Calculated properties

cubic germanium (Fd-3m), triaxial tension, σ1 = σ2 = σ3 | r²SCAN | stress under hydrostatic tension at 0.8% mean linear strain: 1.59 GPa | stress under hydrostatic tension at 2% mean linear strain: 3.65 GPa | stress under hydrostatic tension at 4% mean linear strain: 6.30 GPa | stress under hydrostatic tension at 6% mean linear strain: 8.13 GPa | stress under hydrostatic tension at 8% mean linear strain: 9.36 GPa | stress under hydrostatic tension at 10% mean linear strain: 10.2 GPa